Sc$_2$AgNaTe$_2$Se$_2$ (P4/mmm) by PBE → N(E) within ~0.4 eV of E$_F$ 0.291 states/eV per atom, enthalpy of mixing ΔH$_{mix}$ from the P4/mmm end members NaAgSc$_2$Te$_4$ and NaAgSc$_2$Se$_4$ 23.22 meV/atom
Ta6C2N (P312) by PBEsol → N(E) within ~0.4 eV of E$_F$ 0.328 states/eV per atom, G$_{Hill}$ 152.2 GPa, VRH Young's modulus 389.2 GPa, highest Gamma-point phonon wavenumber of the calculated cell 699.2 cm⁻¹, enthalpy of mixing ΔH$_{mix}$ from the P-31m end members Ta$_2$N and Ta$_2$C -14.72 meV/atom, Voigt-Reuss-Hill Poisson ratio ν$_{VRH}$ 0.278
AuSn2In2 (C222) by r2SCAN → N(E) within ~0.4 eV of E$_F$ 0.372 states/eV per atom
ordered InTe$_{0.5}$Se$_{0.5}$ (P4/mmm), neutral Te vacancy (VTe), simulation box of 32 atoms by PBEsol → N(E) within ~0.4 eV of E$_F$ 0.360 states/eV per atom
Mo$_3$TaS$_4$Se$_4$ (P3m1) by GFN1-xTB (tight binding) (remark: doubtful: it relaxed to a cell whose proportions differ from the given one's by over 8%) → N(E) within ~0.4 eV of E$_F$ 0.270 states/eV per atom
Si$_3$CGe$_2$ (P3m1), P substituting for Ge (PGe) (site 2 of 2), with 25% phosphorus by GFN1-xTB (tight binding) → N(E) within ~0.4 eV of E$_F$ 0.242 states/eV per atom
NbZrHfS$_6$ (P3m1), neutral Zr-on-Nb antisite (ZrNb), simulation box of 36 atoms by r2SCAN+D3(BJ) → N(E) within ~0.4 eV of E$_F$ 0.226 states/eV per atom
ReRuB4 (P-6m2), neutral B vacancy (site 1 of 2), 24-atom cell by r2SCAN+rVV10 → N(E) within ~0.4 eV of E$_F$ 0.267 states/eV per atom
SnPb2CGe2 (C2) by r2SCAN+D3(BJ) → N(E) within ~0.4 eV of E$_F$ 0.213 states/eV per atom
AgPAsI (Pmm2), S substituting for As (SAs), on 1 of 8 sublattice sites by PBEsol → N(E) within ~0.4 eV of E$_F$ 0.310 states/eV per atom
TaMoN2 (P3m1), C substituting for N (site 4 of 4), 25% C by PBEsol (remark: doubtful: the average over energy may be far from the value at the Fermi level itself, and can even change the other way) → N(E) within ~0.4 eV of E$_F$ 0.375 states/eV per atom
AlTi$_2$N MAX phase, neutral N vacancy (VN), simulation box of 32 atoms by PBEsol → N(E) within ~0.4 eV of E$_F$ 0.548 states/eV per atom